We ran DD-r²SCAN on Mn on Hf's site in monoclinic HfO2 (P21/c) (net spin 3 μB at charge 0 and 4 μB at charge -1) (remark: from an extrapolated curve; such barriers missed their lab check, and real ones can be far lower) and found that its classical capture barrier from the configuration-coordinate curves (electron capture at charge 0) is 1.77 eV.